Computed values

Calculations on monoclinic GaNbO4 [P2/c] with LDA (remark: doubtful) yield a reciprocal of the direction-averaged inverse hole effective mass of 2.120 m₀.
Calculations on monoclinic Rb2K2Ag2AsP [Pm] with PET-MAD-S 1.6 (machine-learned potential) yield a bulk modulus K of 23 GPa.
Calculations on MnNi3Ga2 [P-3m1] with HSEsol yield a total magnetic moment per atom of 1.0 μB/atom.
Calculations on hexagonal TiAuZn [P63/mmc] with r2SCAN yield a DOS within ~0.2 eV of EF of 0.570 states/eV per atom, an intraband plasma frequency ωp (isotropic average) of 3.970 eV, an ab-plane unscreened plasma frequency of 3.108 eV, a Drude plasma frequency for light polarized along c of 5.288 eV, a product of resistivity and electron mean free path, averaged over directions of 13.98 10⁻¹⁶ Ω m² and a bulk resistivity × MFP, basal plane of 21.47 10⁻¹⁶ Ω m².